Relaxed structures from a DFT study of AlH3(N(CH3)3) adsorbed on Ru(0001) precovered with 5.9 Cl per nm²

They can include metastable forms and reference structures, such as a clean host or a free molecule. Learned potentials proposed many of the starting structures, and made any amorphous part.

A slab (AlC3Cl6H12NRu64), relaxed in rev-vdW-DF2 with the first 32 atoms held:
87
Lattice="10.8425 0 0 -5.4212 9.3898 0 0 0 25" pbc="T T F"
Ru 0 1.565 6
Ru 2.711 1.565 6
Ru 5.421 1.565 6
Ru 8.132 1.565 6
Ru -1.355 3.912 6
Ru 1.355 3.912 6
Ru 4.066 3.912 6
Ru 6.777 3.912 6
Ru -2.711 6.26 6
Ru 0 6.26 6
Ru 2.711 6.26 6
Ru 5.421 6.26 6
Ru -4.066 8.607 6
Ru -1.355 8.607 6
Ru 1.355 8.607 6
Ru 4.066 8.607 6
Ru 1.355 0.783 8.138
Ru 4.066 0.783 8.138
Ru 6.777 0.783 8.138
Ru 9.487 0.783 8.138
Ru 0 3.13 8.138
Ru 2.711 3.13 8.138
Ru 5.421 3.13 8.138
Ru 8.132 3.13 8.138
Ru -1.355 5.477 8.138
Ru 1.355 5.477 8.138
Ru 4.066 5.477 8.138
Ru 6.777 5.477 8.138
Ru -2.711 7.825 8.138
Ru 0 7.825 8.138
Ru 2.711 7.825 8.138
Ru 5.421 7.825 8.138
Ru 0.01 1.551 10.275
Ru 2.7 1.557 10.286
Ru 5.429 1.557 10.257
Ru 8.136 1.557 10.273
Ru -1.35 3.9 10.269
Ru 1.363 3.901 10.265
Ru 4.07 3.92 10.269
Ru 6.784 3.917 10.264
Ru -2.713 6.263 10.276
Ru 0.011 6.264 10.266
Ru 2.726 6.26 10.268
Ru 5.423 6.265 10.277
Ru -4.068 8.609 10.281
Ru -1.356 8.604 10.267
Ru 1.364 8.607 10.269
Ru 4.075 8.605 10.264
Ru 4.093 0.8 12.306
Ru 6.756 0.79 12.321
Ru 0.012 3.143 12.315
Ru 5.427 3.105 12.294
Ru 2.746 3.155 12.325
Ru 8.11 3.154 12.324
Ru 4.062 5.448 12.331
Ru 6.786 5.445 12.328
Ru -1.339 5.467 12.288
Ru 1.342 5.463 12.304
Ru -2.681 7.832 12.329
Ru -0.029 7.831 12.323
Ru 1.371 0.796 12.361
Ru 9.483 0.846 12.363
Ru 2.656 7.792 12.355
Ru 5.472 7.79 12.373
H 2.449 7.688 14.036
H 9.42 1.059 14.066
H 5.621 7.66 14.086
Al 4.062 8.617 14.228
Cl 5.503 1.433 14.314
Cl 0.136 4.574 14.297
Cl 3.569 4.328 14.413
Cl 7.497 4.366 14.399
Cl -1.37 7.632 14.385
Cl 1.711 1.09 14.67
H 1.699 8.736 16.001
H 2.901 6.619 16.087
H 8.001 0.887 16.209
N 3.811 8.541 16.204
H 4.668 6.6 16.348
C 2.526 9.228 16.53
H -0.426 0.867 16.62
C 3.731 7.109 16.613
H -4.966 8.712 16.675
C 4.93 9.206 16.928
H 2.353 9.18 17.617
H 3.571 7.049 17.701
H 4.748 9.14 18.013

A slab (AlC3Cl6H12NRu64), relaxed in rev-vdW-DF2 with the first 32 atoms held:
87
Lattice="10.8425 0 0 -5.4212 9.3898 0 0 0 25" pbc="T T F"
Ru 0 1.565 6
Ru 2.711 1.565 6
Ru 5.421 1.565 6
Ru 8.132 1.565 6
Ru -1.355 3.912 6
Ru 1.355 3.912 6
Ru 4.066 3.912 6
Ru 6.777 3.912 6
Ru -2.711 6.26 6
Ru 0 6.26 6
Ru 2.711 6.26 6
Ru 5.421 6.26 6
Ru -4.066 8.607 6
Ru -1.355 8.607 6
Ru 1.355 8.607 6
Ru 4.066 8.607 6
Ru 1.355 0.783 8.138
Ru 4.066 0.783 8.138
Ru 6.777 0.783 8.138
Ru 9.487 0.783 8.138
Ru 0 3.13 8.138
Ru 2.711 3.13 8.138
Ru 5.421 3.13 8.138
Ru 8.132 3.13 8.138
Ru -1.355 5.477 8.138
Ru 1.355 5.477 8.138
Ru 4.066 5.477 8.138
Ru 6.777 5.477 8.138
Ru -2.711 7.825 8.138
Ru 0 7.825 8.138
Ru 2.711 7.825 8.138
Ru 5.421 7.825 8.138
Ru 0.009 1.553 10.276
Ru 2.706 1.563 10.286
Ru 5.42 1.568 10.279
Ru 8.135 1.56 10.271
Ru -1.345 3.909 10.276
Ru 1.366 3.897 10.27
Ru 4.069 3.909 10.277
Ru 6.784 3.914 10.271
Ru -2.702 6.258 10.259
Ru 0.004 6.253 10.274
Ru 2.725 6.258 10.269
Ru 5.415 6.251 10.267
Ru -4.062 8.62 10.269
Ru -1.357 8.603 10.268
Ru 1.361 8.604 10.265
Ru 4.067 8.608 10.255
Ru 4.073 0.762 12.317
Ru 6.772 0.763 12.308
Ru 0.011 3.141 12.318
Ru 2.751 3.143 12.338
Ru 5.463 3.149 12.331
Ru 8.109 3.122 12.318
Ru 4.064 5.441 12.337
Ru -1.363 5.479 12.339
Ru 1.344 5.465 12.306
Ru 6.798 5.501 12.314
Ru -2.722 7.798 12.316
Ru -0.003 7.847 12.312
Ru 5.447 7.805 12.333
Ru 1.377 0.794 12.356
Ru 9.486 0.842 12.361
Ru 2.664 7.786 12.354
H 2.501 7.639 14.043
H 9.473 1.052 14.07
H 5.548 7.698 14.054
Al 4.048 8.628 14.236
Cl 0.108 4.605 14.302
Cl -2.912 6.404 14.349
Cl -0.168 9.23 14.316
Cl 6.916 2.884 14.41
Cl 3.591 4.255 14.411
Cl 1.775 1.006 14.666
H 3.021 6.561 16.089
N 3.889 8.502 16.221
H 1.768 8.636 16.159
H 8.033 0.812 16.321
H 4.798 6.579 16.268
H -0.362 0.837 16.633
C 3.863 7.056 16.59
H -4.872 8.699 16.602
C 2.611 9.149 16.637
C 5.029 9.167 16.913
H 3.755 6.961 17.683
H 2.511 9.089 17.732
H 4.897 9.067 18.002

A slab (AlC3Cl6H12NRu64), relaxed in rev-vdW-DF2 with the first 32 atoms held:
87
Lattice="10.8425 0 0 -5.4212 9.3898 0 0 0 25" pbc="T T F"
Ru 0 1.565 6
Ru 2.711 1.565 6
Ru 5.421 1.565 6
Ru 8.132 1.565 6
Ru -1.355 3.912 6
Ru 1.355 3.912 6
Ru 4.066 3.912 6
Ru 6.777 3.912 6
Ru -2.711 6.26 6
Ru 0 6.26 6
Ru 2.711 6.26 6
Ru 5.421 6.26 6
Ru -4.066 8.607 6
Ru -1.355 8.607 6
Ru 1.355 8.607 6
Ru 4.066 8.607 6
Ru 1.355 0.783 8.138
Ru 4.066 0.783 8.138
Ru 6.777 0.783 8.138
Ru 9.487 0.783 8.138
Ru 0 3.13 8.138
Ru 2.711 3.13 8.138
Ru 5.421 3.13 8.138
Ru 8.132 3.13 8.138
Ru -1.355 5.477 8.138
Ru 1.355 5.477 8.138
Ru 4.066 5.477 8.138
Ru 6.777 5.477 8.138
Ru -2.711 7.825 8.138
Ru 0 7.825 8.138
Ru 2.711 7.825 8.138
Ru 5.421 7.825 8.138
Ru 0.01 1.551 10.275
Ru 2.7 1.558 10.286
Ru 5.429 1.557 10.257
Ru 8.136 1.557 10.273
Ru -1.35 3.9 10.269
Ru 1.363 3.901 10.265
Ru 4.07 3.92 10.269
Ru 6.784 3.917 10.264
Ru -2.713 6.263 10.276
Ru 0.011 6.265 10.266
Ru 2.726 6.26 10.268
Ru 5.423 6.266 10.277
Ru -4.068 8.609 10.281
Ru -1.356 8.604 10.267
Ru 1.364 8.607 10.269
Ru 4.075 8.605 10.264
Ru 4.092 0.8 12.305
Ru 6.757 0.79 12.321
Ru 0.012 3.143 12.314
Ru 5.427 3.104 12.294
Ru 2.746 3.155 12.326
Ru 8.11 3.154 12.324
Ru 4.063 5.449 12.331
Ru 6.786 5.446 12.328
Ru -1.339 5.467 12.288
Ru 1.343 5.463 12.305
Ru -2.68 7.832 12.329
Ru -0.029 7.831 12.323
Ru 1.371 0.796 12.361
Ru 9.483 0.847 12.362
Ru 2.657 7.792 12.356
Ru 5.472 7.791 12.374
H 2.462 7.671 14.037
H 9.415 1.066 14.064
H 5.619 7.666 14.088
Al 4.061 8.623 14.228
Cl 5.503 1.437 14.313
Cl 0.135 4.573 14.296
Cl 3.568 4.333 14.415
Cl 7.498 4.367 14.399
Cl -1.369 7.632 14.386
Cl 1.719 1.09 14.668
H 1.687 8.602 16
H 3.045 6.58 16.12
H 7.875 0.816 16.176
N 3.808 8.566 16.205
H 4.807 6.697 16.39
C 2.476 9.163 16.518
H -0.558 0.981 16.584
C 3.833 7.139 16.641
H -4.99 8.896 16.684
C 4.872 9.327 16.919
H 2.307 9.125 17.606
H 3.671 7.087 17.729
H 4.686 9.276 18.004

A slab (AlC3Cl6H12NRu64), relaxed in rev-vdW-DF2 with the first 32 atoms held:
87
Lattice="10.8425 0 0 -5.4212 9.3898 0 0 0 25" pbc="T T F"
Ru 0 1.565 6
Ru 2.711 1.565 6
Ru 5.421 1.565 6
Ru 8.132 1.565 6
Ru -1.355 3.912 6
Ru 1.355 3.912 6
Ru 4.066 3.912 6
Ru 6.777 3.912 6
Ru -2.711 6.26 6
Ru 0 6.26 6
Ru 2.711 6.26 6
Ru 5.421 6.26 6
Ru -4.066 8.607 6
Ru -1.355 8.607 6
Ru 1.355 8.607 6
Ru 4.066 8.607 6
Ru 1.355 0.783 8.138
Ru 4.066 0.783 8.138
Ru 6.777 0.783 8.138
Ru 9.487 0.783 8.138
Ru 0 3.13 8.138
Ru 2.711 3.13 8.138
Ru 5.421 3.13 8.138
Ru 8.132 3.13 8.138
Ru -1.355 5.477 8.138
Ru 1.355 5.477 8.138
Ru 4.066 5.477 8.138
Ru 6.777 5.477 8.138
Ru -2.711 7.825 8.138
Ru 0 7.825 8.138
Ru 2.711 7.825 8.138
Ru 5.421 7.825 8.138
Ru 4.076 8.604 10.248
Ru 0.013 1.561 10.27
Ru 2.71 1.558 10.284
Ru 5.417 1.559 10.275
Ru 8.136 1.57 10.26
Ru -1.344 3.907 10.284
Ru 1.356 3.91 10.284
Ru 4.064 3.901 10.273
Ru 6.783 3.909 10.259
Ru -2.706 6.258 10.271
Ru 0.003 6.253 10.287
Ru 2.717 6.261 10.26
Ru 5.428 6.257 10.263
Ru -4.065 8.618 10.271
Ru -1.35 8.609 10.281
Ru 1.364 8.607 10.261
Ru 1.363 0.784 12.334
Ru 6.763 0.767 12.301
Ru 9.485 0.836 12.332
Ru 2.712 3.127 12.338
Ru 5.443 3.139 12.309
Ru 8.107 3.143 12.326
Ru 6.768 5.441 12.312
Ru -1.376 5.496 12.336
Ru 1.391 5.484 12.327
Ru 4.045 5.468 12.304
Ru -2.706 7.791 12.321
Ru 0.035 7.847 12.319
Ru 2.689 7.806 12.341
Ru 4.058 0.789 12.357
Ru -0.023 3.142 12.357
Ru 5.48 7.786 12.353
H 9.344 1.04 14.017
H 5.649 7.606 14.044
H 2.582 7.738 14.067
Al 4.124 8.635 14.212
Cl 6.672 3.838 14.313
Cl 2.797 4.863 14.319
Cl 5.713 0.018 14.362
Cl 2.55 1.321 14.362
Cl -2.011 6.758 14.408
Cl -0.331 3.467 14.681
H 0.164 1.002 16.097
H -4.462 8.786 16.127
N 4.252 8.737 16.188
H 8.61 1.183 16.287
H 5.016 6.761 16.35
H 2.172 9.106 16.44
H 3.238 6.895 16.498
C -5.289 9.384 16.534
C 8.552 0.174 16.719
C 4.195 7.363 16.763
H 0.225 0.059 17.63
H 8.632 0.237 17.816
H 4.293 7.419 17.858

A slab (AlC3Cl6H12NRu64), relaxed in rev-vdW-DF2 with the first 32 atoms held:
87
Lattice="10.8425 0 0 -5.4212 9.3898 0 0 0 27.5" pbc="T T F"
Ru 0 1.565 6
Ru 2.711 1.565 6
Ru 5.421 1.565 6
Ru 8.132 1.565 6
Ru -1.355 3.912 6
Ru 1.355 3.912 6
Ru 4.066 3.912 6
Ru 6.777 3.912 6
Ru -2.711 6.26 6
Ru 0 6.26 6
Ru 2.711 6.26 6
Ru 5.421 6.26 6
Ru -4.066 8.607 6
Ru -1.355 8.607 6
Ru 1.355 8.607 6
Ru 4.066 8.607 6
Ru 1.355 0.783 8.138
Ru 4.066 0.783 8.138
Ru 6.777 0.783 8.138
Ru 9.487 0.783 8.138
Ru 0 3.13 8.138
Ru 2.711 3.13 8.138
Ru 5.421 3.13 8.138
Ru 8.132 3.13 8.138
Ru -1.355 5.477 8.138
Ru 1.355 5.477 8.138
Ru 4.066 5.477 8.138
Ru 6.777 5.477 8.138
Ru -2.711 7.825 8.138
Ru 0 7.825 8.138
Ru 2.711 7.825 8.138
Ru 5.421 7.825 8.138
Ru 2.718 1.547 10.287
Ru 0.008 1.56 10.265
Ru 5.42 1.559 10.257
Ru 8.133 1.555 10.28
Ru -1.353 3.916 10.255
Ru 1.356 3.9 10.269
Ru 4.075 3.91 10.261
Ru 6.776 3.909 10.271
Ru -2.699 6.259 10.27
Ru -0.004 6.27 10.285
Ru 2.725 6.263 10.264
Ru 5.423 6.256 10.271
Ru -4.054 8.609 10.276
Ru -1.353 8.604 10.301
Ru 1.36 8.603 10.272
Ru 4.071 8.607 10.27
Ru 1.325 0.791 12.345
Ru 4.089 0.795 12.344
Ru 6.755 0.798 12.324
Ru 9.525 0.777 12.327
Ru -0.03 3.139 12.312
Ru 2.711 3.141 12.307
Ru 5.425 3.116 12.314
Ru 8.158 3.15 12.314
Ru 4.044 5.442 12.322
Ru -1.355 5.46 12.332
Ru 1.379 5.461 12.297
Ru 6.769 5.488 12.312
Ru -2.728 7.806 12.339
Ru 2.693 7.837 12.324
Ru 5.427 7.795 12.31
Ru 0.039 7.83 12.354
Cl 5.377 1.689 14.293
Cl -1.402 3.93 14.281
Cl 2.772 4.604 14.276
Cl 6.705 6.94 14.254
Cl -0.005 0.74 14.398
Cl 1.486 7.828 14.385
H -1.232 7.003 15.089
H -2.254 9.354 15.606
H 0.051 9.223 16.41
Al -1.452 6.62 16.65
H -3.588 8.785 16.648
C -2.614 9.291 16.641
H -2.883 5.977 17.011
H 2.694 0.92 17.052
H -0.165 6.068 17.444
C -0.326 9.183 17.44
N -1.647 8.509 17.453
H 5.005 0.819 17.835
H 0.378 8.607 18.053
H -3.118 7.911 18.848
C -2.136 8.4 18.847
H 3.201 0.012 19.302
H -1.432 7.792 19.43
